First-principles data

Formula; Symmetry; Method; Magnetic moment [Bohr magnetons per atom]
B2O3; R3; r2SCAN+rVV10; 0.00